(100) antiperovskite YPd₃B surface by r2SCAN+rVV10 => surface energy per unit area 1.53 J m⁻²
ZnAl₂Rh₂O₇ (space group P1̄) by TASK => theoretical energy difference ΔEg between the smallest direct and fundamental band gaps in TASK 0.02 eV
InSe: monolayer InSe with 3 S added and 1 Se removed, structure a01e0b by PBEsol => relative energy (starting structure = 0) -1.97 eV
ThPtZn (space group Pnma) by PBEsol => formation energy per atom -0.88 eV per atom
Ruddlesden-Popper Sr₂HfO₄ by HSE06 => bulk modulus calculated with the HSE06 hybrid functional 132 GPa, elastic shear modulus μ at the HSE06 level 77 GPa, HSE06 Young's modulus 193 GPa
KInO₂ (space group R3̄m) by the study of doping limits (r2SCAN, against HSE06's band edges) => E_pin(p-type) − E_VBM 0.70 eV, n-type doping limit below the conduction band minimum -0.52 eV
Sc₂SiI₂ (space group R3̄m) by HSE06 => theoretical bandgap 0.27 eV
ThAlCN (space group P63mc) by HSE06 => theoretical direct band gap 2.48 eV
B8 MgTe by r2SCAN+rVV10 => volumetric mass density 4.85 g/cc, energy relative to the most stable decomposition products 23 meV/atom, cohesive energy 3.17 eV per atom; vs measured: MgTe (phase not stated): density = 3.86 g/cm³ (hexagonal), cohesive energy = 132 kcal/mol (four-coordinate structure)
EuBe2As2 (space group P-3m1) by r2SCAN+rVV10 => volumetric mass density 5.84 g/cc, energy relative to the most stable decomposition products -72 meV/atom, cohesive energy 4.02 eV per atom, density of states at the Fermi level 0.18 per eV per atom
LaIrAl₄Si₂ (space group P4/mmm) by r²SCAN => volumetric mass density 5.62 g/cc, energy relative to the most stable decomposition products -63 meV/atom, cohesive energy 5.06 eV per atom, density of states at the Fermi level 0.28 per eV per atom
(100) YCoC₂ surface (space group Amm2) by RPBE => RPBE E_ads(N₂, molecular) -0.65 eV
RbI₇ (space group Pc) by r2SCAN+rVV10 => magnetic moment 0.00 Bohr magnetons per atom
BiCuO₂ (space group R3̄m) by r²SCAN => formation energy per atom -0.88 eV per atom
α-GeSe (space group Pnma) by rev-vdW-DF2 => formation energy per atom -0.22 eV per atom; vs measured: formation enthalpy = -50.3 kJ/mol (298.15 K, fluorine combustion calorimetry)
Rh₂Ir₂Be₃ (space group I4/mmm) by r²SCAN => volumetric mass density 13.16 g/cc, energy relative to the most stable decomposition products 7 meV/atom, cohesive energy 5.73 eV per atom, density of states at the Fermi level 0.55 per eV per atom
CsGaCl₄ (space group Pnma) by r²SCAN => clamped-ion permittivity ε∞ computed with the r2SCAN functional 2.48
UNpO₆ (space group Fmmm) by r²SCAN => mean specific surface energy of the Wulff polyhedron 0.46 J m⁻², surface area fraction of the dominant form on the equilibrium crystal shape 33 %, Wulff shape flatness 1.01, degree of elongation of the equilibrium particle shape 1, sphericity Ψ of the equilibrium particle shape 0.81, formation energy E_f of 5 nm NPs -3.028 eV per atom
delafossite AgAlO₂ (space group R3̄m), substitutional N on the O site by the study of a defect (r2SCAN, against HSE06's band edges) => mid-gap defect formation energy in the most favourable chemical-potential limit 5.01 eV
UCu₂Sn₂ (space group P4/nmm) by r²SCAN => formation energy per atom -0.17 eV per atom
Rb₂CdSiO₄ (space group C222₁) by r²SCAN => formation energy per atom -2.17 eV per atom
(100) CoSbSe surface (space group P2₁/c), non-spin-polarized by r2SCAN+rVV10 => surface energy per unit area 0.78 J m⁻²
Sc₂In₂Zr₃N₄ (space group R3̄m), non-spin-polarized by r²SCAN => volumetric mass density 6.57 g/cc, cohesive energy 6.01 eV per atom, density of states at the Fermi level 0.456 per eV per atom
ZnBe₂S₃ (space group Imm2) by DD-RSH-CAM with spin-orbit coupling => theoretical bandgap 4.58 eV
ScGeSbO₆ (space group P321) by NEVPT2 => E(⁴T_2) of Cr³⁺ 1.72 eV, energy of the ⁴T1(F) ligand-field band of trivalent chromium 2.68 eV
IF₅ (space group I4) by r2SCAN, averaged at 300 K => direction-averaged hole mass 19.69 m₀
C in Al14Ga31In3N48 at −0.95% strain by HSE (32% exact exchange) => energy above the strain-free binary end members 50 meV per cation
HgZnO2 (space group R-3m) by r²SCAN => clamped-ion permittivity ε∞ computed with the r2SCAN functional 6.24
(101) CaAu surface (space group P2₁/m) by PBE => surface energy per unit area 0.64 J m⁻²
Mg₂RuH₆ (space group Fm3̄m) by r²SCAN => magnetic moment 0.00 Bohr magnetons per atom
AcPd₂Al₃ (space group Cmcm) by r²SCAN => volumetric mass density 7.33 g/cc, energy relative to the most stable decomposition products 5 meV/atom, cohesive energy 4.56 eV per atom, density of states at the Fermi level 0.41 per eV per atom
Pd₃Pt layer on the (111) face of iridium held at 25 °C and 1 Pa by RPBE => minimum exchange energy with the second layer 0.74 eV, O + H activation energy Ea 1.11 eV, forward activation energy of the OH + H step 0.64 eV